DFT results

* Ni3Co [Imm2, #44]: r²SCAN Voigt-Reuss-Hill Poisson ratio ν_VRH 0.324, polycrystalline longitudinal elastic wave velocity v_l 6.083 km s⁻¹, transverse wave speed c_T in a polycrystalline solid 3.103 km s⁻¹, Debye characteristic temperature from elastic data 471.8 K
* RuZr5 [P4/mmm, #123]: PET-OMAD-S (machine-learned potential) V/N 20.3 A^3/atom
* Sn2Pb3S2Te3 [Cm, #8]: PBEsol bulk modulus B_0 50 GPa
* AlGaIn4P6 [P3m1, #156], neutral missing phosphorus atom (site 2 of 6), 48-atom supercell, elemental reference states: PBEsol (remark: doubtful) defect formation enthalpy ΔH_f 2.26 eV
* Ti5ZnGa2 [C2/m], Hg substituting for Zn, 1 in 4: SOGGA (remark: doubtful: it includes the strain energy of another functional's geometry) substitution energy E_sub -0.04 eV
* Ir2TaScCa, (100) film, thickness ≈ 9 Å, Rh substituted for the outermost Ir: LDA D(E) averaged from about 0.2 eV below to about 0.2 eV above E_F 0.848 states/eV per atom, largest atomic spin magnetic moment 0.003 μB
* GaIn2AlTeSeS2 [Pm, #6]: PET-OMAD-S+D3(BJ) (machine-learned potential) Debye characteristic temperature from elastic data 225.1 K
* MgSrBaS2I2 [I4mm, #107]: MS2 V/N 30.8 A^3/atom
* Ba3Zn2Ge4, (110) film, about 8 Å thick (on the ordered crystal's own axes), with Mg for the outermost Zn: PBEsol calculated bandgap energy 0.00 eV
* Cu2Pd5AgFe [Fmm2, #42]: PBEsol mean interatomic distance between silver and its 12 nearest neighbouring atoms 2.729 angstrom
* Sn2SrSe3 [Pmc21, #26]: r²SCAN formation energy -0.99 eV per atom
* AuRa2O3 [Immm, #71], (001) surface, d_slab = 13.4 Å: r²SCAN D(E) averaged from about 0.2 eV below to about 0.2 eV above E_F 0.068 states/eV per atom
* YKTe2 [R-3m, #166], iodine on the tellurium site, 1 out of 14: SevenNet-0+D3(BJ) (machine-learned potential) substitution energy E_sub -0.68 eV
* RhIr3Y2 [R-3m, #166]: r²SCAN D(E) averaged from about 0.4 eV below to about 0.4 eV above E_F 0.701 states/eV per atom
* Nb3Ir4Zn [P4/mmm], (110) surface, 10.1 Å film: r2SCAN+D3(BJ)-ATM E_surf 2.93 J m-2
* BaTeSe [Imm2, #44], (100) surface, d_slab = 8.7 Å: r²SCAN avg. NN distance r_NN 2.939 angstrom, separation of the film's two opposite outermost atomic planes 8.504 angstrom, shortest interatomic distance d_min 2.551 angstrom
* Co5Ti [Cmmm, #65]: optB88-vdW total magnetic moment per atom 0.89 μB/atom
* Fe4Mn3 [I4/mmm, #139], (101) surface, d_slab = 8.2 Å: PBEsol total magnetic moment per atom 2.07 μB/atom
* ordered ZnS0.6Se0.4 [Imm2, #44], (100) surface, d_slab = 3.9 Å: PET-MAD-S 1.6 (machine-learned potential) E_surf 0.40 J m-2
* Ir2LaB2C [I4/mmm, #139], (100) surface, d_slab = 7.7 Å: vdW-DF-cx (remark: doubtful: it includes the strain energy of another functional's geometry) E_surf 2.52 J m-2
* CrCeS3 [Pnma, #62]: PBEsol V/N 18.0 A^3/atom
* Ag2GeS3 [P21/c, #14], (010) surface, d_slab = 9.7 Å: LDA (remark: doubtful: it includes the strain energy of another functional's geometry) E_surf 0.34 J m-2
* Nb3Te4 [P63/m, #176], copper on the niobium site, 1 out of 12: r2SCAN+D3(BJ) substitution energy E_sub 1.47 eV
* SrZnGe [P-6m2]: optPBE-vdW calculated bandgap energy 0.00 eV
* Zn2Au2Sr [I4/mmm, #139], (100) surface, d_slab = 4.2 Å: optB86b-vdW (remark: doubtful: it includes the strain energy of another functional's geometry) E_surf 0.96 J m-2
* Cu2NiCo3 [P-6m2, #187]: HSE06 calculated bandgap energy 0.00 eV
* Cu2NiPd [R-3m, #166], (10-10) surface, d_slab = 5.2 Å: WC (remark: doubtful) E_vac − E_F 4.68 eV
* PbSn3Se4 [Cmmm], neutral Pb-on-Sn antisite (site 1 of 2), 32-atom cell: HSE06 calculated energy gap between occupied and unoccupied states 0.067 eV
* InS [Pnnm, #58], mercury on the indium site, 1 out of 16: r²SCAN cell parameter a 4.490 angstrom, b lattice parameter 10.80 angstrom, cell length c 3.978 angstrom, average distance from the dopant site to its 4 nearest neighbors 2.690 angstrom, relative variation of the volume per atom -2.856 %
* YScInN3 [Pmmn], (010) surface, 7.1 Å film: HISS calculated bandgap energy 2.80 eV
* Ru2Mo4NbTi [R-3m, #166], (10-10) surface, d_slab = 5.1 Å: HSE12s D(E) averaged from about 0.2 eV below to about 0.2 eV above E_F 0.940 states/eV per atom
* PtRu6 [P-3m1, #164]: GFN1-xTB (tight binding) C44 31.83 GPa, Voigt-Reuss-Hill Poisson ratio ν_VRH 0.333